Calculations on Si: the Si(001) surface with 4 N and 2 H added, structure 2dc0de with DFT-r2SCAN yield an energy referenced to the starting point of -6.65 eV.